Computed values

At the r²SCAN+rVV10 level, the band of the bend of OH bonded to Si (mixed with the Si-O stretch of OH bonded to Si; the lower in wavenumber of 2 such; one mode per cell) at the reacting site before the step O-H* + O-SiH3* → (O)2SiH2* + H2 (earlier: SiH3(NiPr2) binds at O-H and loses NiPr2 as HNiPr2) on OH-terminated amorphous SiO₂ (4.1 OH nm⁻²) (1.5 nm² surface cell) (remark: such values missed their lab check in r2SCAN+rVV10; one small patch, and a learned potential made the glass) shows a harmonic frequency of 987 cm⁻¹.

At the PBEsol ΔSCF on r²SCAN+rVV10 geometries level, an O atom (bonded to H and C, and to Hf of the surface; donating an H bond to O) of intact adsorbed EtCOOH on bare monoclinic HfO2(-111) (coverage 0.76 per nm²) (remark: not checked against measurements; at best metastable, as a reacted form is lower; a bond of the surface opens) shows a core-level O 1s binding-energy shift (relative to O bonded to H and C in gaseous EtCOOH) of -2.25 eV.